First-principles data

With DFT-PBEsol, we obtain for a neutral zinc monovacancy (next to 1 Se and 3 Te) in Zn2Cd2Se3Te (P3m1) (supercell size: 32 atoms, reference: pure elements) an E_form of 2.39 eV.

With PBE+D3(BJ), we obtain for neutral lithium in an interstitial position in K4NaCl5 (C2/m) (supercell size: 30 atoms, reference: pure elements) (remark: doubtful: it includes the strain energy of another functional's geometry) an E_form of 1.67 eV.